Compound, Case, Functional, Remark, Increase in Gibbs energy at 25 °C across the pair of points setting the barrier in ωB97M-V [kJ/mol]
"H2NCH2CH2NH2-assisted aqueous reaction Si(NHSiH3)2(OH)-NHSiH3 + H2O (Si–N cleavage, silicon nitride cluster model)", "3 additional explicit water molecules, 1 M etchant, associative mechanism", B3LYP-D4/C-PCM, this method missed its lab check; ωB97M-V's Si-N barriers are far below those from measured etch rates, 72.2
reaction of HF with In(OH)2(H2O)–OIn(OH)2(H2O) (model compound for In2O3) that cleaves the In–O linkage in aqueous solution, "explicit solvation by 3 further H2O, 1 mol dm⁻³ etchant, mechanism in which the metal first coordinates the new ligand", B3LYP-D4/C-PCM, "this method missed its lab check; the metal has fewer neighbors than in many solids, so may react far more easily than its film; the metal may hold too few waters; ωB97M-V's barriers on metals are below measured ones; forms with a further bridge, which can be much lower, were left out", 45.2
hydrolytic Si–O scission aided by H2SO4(aq) in the Si(CH3)3-OSiH3 cluster representing a low-k SiCOH dielectric, "3 more waters included explicitly, 1 mol dm⁻³ etchant with its components already associated, proceeds associatively", B3LYP-D4/C-PCM, this method missed its lab check, 95.9
reaction of HF with GeH(GeH3)2–SiH3 (model compound for SiGe) that cleaves the Ge–Si linkage in aqueous solution, "adduct-free direct pathway, 1 M etchant, 3 added explicit waters", B3LYP-D4/C-PCM, this method missed its lab check; ωB97M-V's barriers for Ge and SiGe are far above those from measured etch rates, 196.3
the aqueous cleavage of the Si-O bond of Si(OH)3-OSiH3 (a cluster model of SiO2) by HF with acetic acid, "3 further explicit waters, etchant at 1 mol/L, its parts already together, associative path", B3LYP-D4/C-PCM, this method missed its lab check, 46.0
wet-etch step in which aqueous HF2⁻ and NH4⁺ together break the Si-O bond of the SiO2 model Si(OSiH3)F2-OSiH3, "3 more waters included explicitly, 1 mol dm⁻³ etchant with its components already associated, proceeds associatively", B3LYP-D4/C-PCM, this method missed its lab check, 50.9
aqueous Si-Ge oxidation by CH3CO3H (SiGe cluster model: SiHF2-GeH3), "reactants plus 3 explicit H2O, etchant conc. 1 M, multistep oxidative route", B3LYP-D4/C-PCM, this method missed its lab check; ωB97M-V's barriers for Ge and SiGe are far above those from measured etch rates, 38.3
the aqueous oxidation of the Ge-Sn bond of GeH3-SnH3 (a cluster model of GeSn) by peracetic acid, "3 further explicit waters, etchant at 1 mol/L, one-step oxidation", B3LYP-D4/C-PCM, "this method missed its lab check; B3LYP-D4 and ωB97M-V disagree, so the saddle may be misplaced", 105.2
hydrolytic Si–O scission aided by NH3(aq) in the Si(OSiH3)2(CH3)-OSiH3 cluster representing a low-k SiCOH dielectric, "3 additional explicit water molecules, 1 M etchant, associative mechanism", B3LYP-D4/C-PCM, this method missed its lab check, 83.6
aqueous cleavage of the B-O bond of B(OH)2-OPO(OH)2 (a cluster model of borophosphosilicate glass) by acid hydrolysis with H3O⁺, "3 additional explicit water molecules, 1 M etchant, associative mechanism", B3LYP-D4/C-PCM, "this method missed its lab check; probably too high, as the hydronium must stay beside the bond", 37.7
Ti-N cleavage by aqueous HF2⁻ etchant on surface-oxidized Ti nitride (surface cluster model Ti(OH)3-NH2), "explicit solvation by 3 further H2O, 1 mol dm⁻³ etchant, mechanism in which the metal first coordinates the new ligand", B3LYP-D4/C-PCM, "this method missed its lab check; the metal has fewer neighbors than in many solids, so may react far more easily than its film; the metal may hold too few waters; ωB97M-V's barriers on metals are below measured ones", 27.2
the aqueous cleavage of the Zr-O bond of Zr(OH)3-OZr(OH)3 (a cluster model of ZrO2) by HBr, "3 further explicit waters, etchant at 1 mol/L, its parts already together, a path on which the metal first binds the new group", B3LYP-D4/C-PCM, "this method missed its lab check; the metal has fewer neighbors than in many solids, so may react far more easily than its film; the metal may hold too few waters; ωB97M-V's barriers on metals are below measured ones; forms with a further bridge, which can be much lower, were left out", 49.4
the aqueous cleavage of the Si-N bond of SiH3-NHSiH3 (a cluster model of hydrogen-rich nitride or polysilazane) by water, "3 further explicit waters, in pure water, associative path", B3LYP-D4/C-PCM, this method missed its lab check; ωB97M-V's Si-N barriers are far below those from measured etch rates, 95.7
reaction of H3PO4 with Si(NH2)3–N(CH3)SiH3 (model compound for SiCN) that cleaves the Si–N linkage in aqueous solution, "3 additional explicit water molecules, 1 M etchant, associative mechanism", B3LYP-D4/C-PCM, "this method missed its lab check; probably overstates the barrier, as another protonated group would leave first; ωB97M-V's Si-N barriers are far below those from measured etch rates", 42.4
breaking of the silicon-silicon bond in Si(SiH3)(OH)2-SiH3 (a molecular model of silicon) by H3PO4 under aqueous conditions, "adduct-free direct pathway, 1 M etchant, 3 added explicit waters", B3LYP-D4/C-PCM, this method missed its lab check, 95.8
HF2⁻ attack on a GeF3-SnH3 cluster representing GeSn with Ge–Sn bond rupture in aqueous medium, "3 additional explicit water molecules, 1 M etchant, associative mechanism", B3LYP-D4/C-PCM, "this method missed its lab check; B3LYP-D4 and ωB97M-V disagree, so the saddle may be misplaced", 155.4
"Si–O scission (cluster: Si(CH3)(OH)2-OH, model for: low-k OSG, etchant: aq. HF2⁻)", "3 additional explicit water molecules, 1 M etchant, associative mechanism", B3LYP-D4/C-PCM, this method missed its lab check, 71.2
aqueous cleavage of the Sb-O bond of Sb(OH)2-OSb(OH)2 (a cluster model of the native oxide of a III-V compound of Sb) by water, "3 additional explicit water molecules, pure water, associative mechanism", B3LYP-D4/C-PCM, this method missed its lab check, 59.3
aqueous cleavage of the Ge-O bond of Ge(OH)3-OH by H2O2 (keeping its O-O bond), "3 additional explicit water molecules, 1 M etchant, associative mechanism", B3LYP-D4/C-PCM, this method missed its lab check, 58.5
the aqueous cleavage of the Si-Si bond of Si(OH)-Si under the dimer of a nine-atom cage cut from Si(100) and capped with H (a cluster model of silicon) by HF, "3 further explicit waters, etchant at 1 mol/L, associative path", B3LYP-D4/C-PCM, this method missed its lab check, 88.1
neutral Si–Ge bond hydrolysis in Si(GeH3)2(OH)–GeH3 (SiGe cluster model) in water, "3 additional explicit water molecules, pure water, associative mechanism", B3LYP-D4/C-PCM, this method missed its lab check; a lower path may exist; ωB97M-V's barriers for Ge and SiGe are far above those from measured etch rates, 105.0
"aqueous cleavage of the Si-C bond of Si(OH)3-C2H5 (a cluster model of a low-k film, as made or after a plasma) by water", "3 further explicit waters, in pure water, dissociative path", B3LYP-D4/C-PCM, this method missed its lab check, 195.6
the aqueous cleavage of the In-P bond of In(OH)2(H2O)-PH2 (a cluster model of InP) by HF, "3 further explicit waters, etchant at 1 mol/L, a path on which the metal first binds the new group", B3LYP-D4/C-PCM, "this method missed its lab check; the metal has fewer neighbors than in many solids, so may react far more easily than its film; the metal may hold too few waters; ωB97M-V's barriers on metals are below measured ones", 84.3
aqueous-phase F⁻ attack that cleaves the Si–N bond of the SiN_x model cluster Si(NHSiH3)F2-NHSiH3, "3 additional explicit water molecules, 1 M etchant, associative mechanism", B3LYP-D4/C-PCM, this method missed its lab check; ωB97M-V's Si-N barriers are far below those from measured etch rates, 51.5